crystal	symmetry	case	functional	remark	calculated band gap Eg [eV]
C₃Si₇	Cm	-	hybrid DFT (HSE06)	-	0.00
Mn5Ga2Ge	I-4m2	-	hybrid DFT (HSE06)	not the ground state	0.00
InGeO3	P-31m	-	LAK	-	2.07
NbVN₂	Imm2	-	WC	-	0.00
Sc₃VHf₃N₈	R3̄m	-	DFT-PBEsol	-	0.00
orthorhombic TiNiSi	Pnma	+3.6% shear strain between [010] and [001]	DFT (r2SCAN)	-	0.00
Y₂Mo₂O₇ pyrochlore	-	+2% biaxial strain in the (001) plane	hybrid DFT (HSE06)	-	0.00
C₂Cl₄N₃P	Cmcm	-	HSE06+D3(BJ)	-	4.85
C₁₈H₁₂N₂O₂	C2	-	HSE06+D3(BJ)	-	3.67
ZrNi3Ge2Si2	Pm	+5.4% shear strain between [010] and [100]	DFT (r2SCAN)	-	0.00
Cd3Be5S4Se4	P3m1	at 12 GPa	hybrid DFT (HSE06)	-	1.39
KBe₂F₅	C2	-1% uniaxial strain along [001]	DFT (r2SCAN)	-	8.38
RbNaCdTe₂	C2	-	hybrid DFT (HSE06)	-	1.82
BaCa3O4	Cmmm	-	LDA (VWN)	-	2.66
Ba₄CuAgIn₂O₈	I4/mmm	-	hybrid DFT (HSE06)	-	0.00
Nb₂BiN₆	C2/m	-	hybrid DFT (HSE06)	-	0.00